Calculated properties

- alpha-gallia: DFT (PBEsol) (remark: doubtful: it includes the strain energy of another functional's geometry) heat of formation -1.95 eV/atom [experimental value: Ga2O3 (C2/m): formation enthalpy = -1080 kJ/mol (298 K)]
- Pd$_{2}$Co$_{3}$ (space group I4/mmm): DFT (PBE) N(E) within ~0.2 eV of E$_{F}$ 0.965 states/eV per atom, spin polarisation in the vicinity of the Fermi level -70.14 %, largest on-site spin moment 1.911 μB